Computed values

We ran r2SCAN+rVV10 on Pb substituting for Al (site 1 of 2) in In2GaAl3Sb6 (P1) (1 in 9) (remark: doubtful) and found that its substitution energy is 1.3 eV.
When ZrNb5N6 (No. 187) is calculated with r2SCAN, the density of states within about 0.4 eV of the Fermi level is 0.237 states/eV per atom.